First-principles data

2 QL α-In2Se3 film (octahedral sides in, tetrahedral sides out) sheared from AbBcA BaCcB to AbBcA CbAaC stacking order, biaxially strained by +2%, stacking written from the bottom layer up, anion sites capitalized | DFT (LDA) (remark: not checked against measurements; the LDA lacks long-range dispersion) | interlayer binding energy Eb: 12.20 meV/Å²
amorphous In-Ga oxide (In:Ga = 2:1), O atom (neighbours Ga at 1.86 Å (which has 3 O), In at 2.10 Å (5 O), In at 2.16 Å (5 O); 3.18 Å from the defect) at an O vacancy holding one H (charge 0; as H on metal; the missing O was bonded to 2 In and 1 Ga; nearest metals In at 1.9 Å, In at 2.0 Å, Ga at 2.7 Å, In at 3.4 Å and In at 3.6 Å) | DFT-r2SCAN (remark: a learned potential made the glass; it may ionize in a larger cell; this form is never the stable one in HSE06) | s-channel spin population in the atom's projector augmented-wave sphere: 0.004 electrons | p-projected spin density integrated over the atomic PAW sphere: 0.064 electrons
HCl-mediated Ge–O bond scission in the GeO2 model cluster GeCl3-OGeH3 in water, 3 more waters included explicitly, 1 mol dm⁻³ etchant with its components already associated, proceeds associatively | PBE0-D3(BJ)/SMD//B3LYP-D4 (remark: this method missed its lab check; the change with temperature is unreliable) | log10 of the pseudo-first-order Eyring rate constant per bond in s⁻¹ at 80 °C and 1 mol/L preassociated etchant: 2.8
niobium vanadium silicide (Nb4V2Si5) [Ibam], relaxed using the r2SCAN functional, c the shortest axis and b the longest | HSE06 + Boltzmann transport with a constant mean free path (remark: the same calculation in r2SCAN missed its lab check; a component's sign depends on the scattering that is assumed) | ordinary RH (B ∥ a, B → 0, 295 K): -0.805 ×10⁻¹⁰ m³/C | low-field ordinary Hall constant at 295 K for a field applied along the b direction (positive if hole-like): -2.42 ×10⁻¹⁰ m³/C | ordinary part of the weak-field Hall coefficient at 295 K for H//c (RH < 0 if electron-like): 3.82 ×10⁻¹⁰ m³/C | ordinary ⟨RH⟩ (295 K, B → 0, orientation average): 0.199 ×10⁻¹⁰ m³/C
aqueous half-reaction [Fe(CN)4(H2O)2]⁻ + e⁻ ⇌ [Fe(CN)4(H2O)2]²⁻, ligand, in any protonation state: cyanide | ωB97M-V/SMD//B3LYP-D4 with 12 explicit outer waters (remark: the method's mean absolute error on like measurements is 0.19 V; a species may have a lower form) | standard reduction potential on the SHE scale: 0.47 V
otherwise H-covered Si(110), band of the bend of H bonded to two Si (one mode per cell) at the reacting site after the step SiH2Cl* → SiH* + HCl(g) (at two bonded surface atoms (Ge-SiH2Cl and Ge-H)), 1.3 nm² cell | r2SCAN+rVV10 (remark: the product may have lower forms) | proportion of the band due to the named motion: 75 %
Gd-doped monoclinic Hf0.5Zr0.5O2 (P21/c) with Gd on 6.25% of cation sites and charge-compensating vacancies on 1.56% of O sites, coherent with the (111) plane of the polar phase at +3% biaxial strain, in its own most stable orientation, one SQS supercell (Hf15Zr15Gd2O63) | HSE06 on r2SCAN+rVV10 geometries (remark: not checked against measurements) | energy referenced to the polar Pca21 film: -35.1 meV per formula unit
Ru(0001), with a quarter layer of O in hcp hollows (2×2), Cl atom (in Cl2Ge; bonded to Ge) of reacted GeCl4 (split into Cl2Ge (on O and Ru) and 2 × Cl (on Ru)), coverage 0.99 per nm² | r2SCAN on r2SCAN+rVV10 geometries (remark: other products may be lower) | Cl Bader charge (ground state): -0.50 e | final-state partial charge on Cl from Bader analysis, including the charge of the core hole: 0.07 e | change in adsorbate Bader electron population from the ground state to the core-hole state (overestimates electron transfer): 0.73
amorphous In-Ga-Zn-O (In:Ga:Zn = 1:3:2), Ga atom (bonded to 4 O; 3.69 Å from the defect) at an O vacancy holding one H (charge +1; as H on metal; the missing O was bonded to 2 Ga and 1 Zn; nearest metals Ga at 1.9 Å, Zn at 1.9 Å, Ga at 2.4 Å, Ga at 3.7 Å and Zn at 3.9 Å) | DFT-r2SCAN (remark: not checked against measurements; a learned potential made the glass; without the cell's charged background, about 0.2 eV higher per unit of positive charge; with the core hole its sign may differ) | initial-state ΔBE(Ga 1s) vs. the Ga mean in the defect-free film: 0.14 eV | Ga 1s binding energy shift without final-state effects, relative to the same atom in the absence of the defect: 0.29 eV
gaseous SbBr(NH2), name: amidobromoantimony | ωB97M-V//ωB97X-D3(BJ) (remark: not checked against measurements) | adiabatic IP: 7.27 eV
the fcc Cu(111) / D513 Cu2Al3(11-20) junction, listed from the bottom up, matched at 20:3 surface cells, strained by up to 1.6%, each crystal's close-packed rows turned from the last one's by 13° | PBEsol + Landauer transport (remark: the same calculation in r2SCAN missed its lab check on sharp joins of pure metals; an idealized interface) | resistance–area product (RA): 1.03 fΩ m² | average reflection probability R for electrons incident from the lower Cu side: 61.1 % | average reflection probability of electrons arriving from the overlying Cu2Al3: 28.6 % | areal Landauer conductance: 0.4342 ×10¹⁵ S/m²
Co_3 cluster on the clean Ta-terminated θ-TaN(0001) surface, putative global minimum, unreacted with the surface | RPBE (remark: the same calculation in r2SCAN+rVV10 missed its lab check; its magnetic state differs between methods) | Eb = [n E_adatom/slab − E_cluster/slab − (n − 1) E_slab]/n: -0.04 eV | E_detach (one atom to an isolated adatom): -0.04 eV | per-atom energy with the bulk metal as zero: -0.04 eV | cluster binding energy per atom with respect to atoms in vacuum (> 0 if bound): 4.39 eV
NH2/NH-terminated β-Si3N4(0001) (6.0 NH2/nm², 6.0 NH/nm²), etch step (*N)2(*NH)SiF + HF(g) + H2O(g) → (*N)2SiF2···*NH2 + H2O(g) (HF adding across the Si-N back bond (to *NH), with H2O as the proton's relay; biaxially strained by +4%), simulation cell of 1.62 nm² | HSE06-D3(BJ)//r2SCAN+rVV10 with a CCSD(T) cluster correction (remark: r2SCAN+rVV10 missed its lab check on barriers; the saddle covers only part of the step) | intrinsic activation barrier (referenced to the adsorbed reactants): 1.39 eV | transition-state energy relative to the separated reactants: 0.31 eV | reverse activation barrier with respect to the adsorbed final state: 0.73 eV | largest forward energy span between any two states of the reaction profile, including desorption: 1.39 eV
the Lu adatom on Al-terminated L12 Al3Lu(110), ideal cut, lowest-energy termination | DFT-r2SCAN (remark: not checked against measurements; its lowest form is Lu on Al's site plus Al adatom; uses lower magnetic states in which it wasn't relaxed; this ideal face wouldn't be stable in equilibrium) | effective formation energy (stoichiometric bulk reference, 300 °C): 0.83 eV
the gas-phase dissociative ionization e⁻ + AlCpCl → AlCp + Cl⁺ + 2 e⁻ | B2GP-PLYP-D3(BJ)//ωB97X-D3(BJ) (remark: not checked against measurements) | reaction threshold energy from thermochemistry at 0 K: 15.62 eV
bismuth iridate pyrochlore, r2SCAN lattice parameters and atomic positions | r2SCAN+SOC + Boltzmann transport with a constant relaxation time (remark: the same calculation in r2SCAN missed its lab check on Hall coefficients for a constant mean free path) | low-field Hall coefficient R0 at T = 295 K: 6.42 ×10⁻¹⁰ m³/C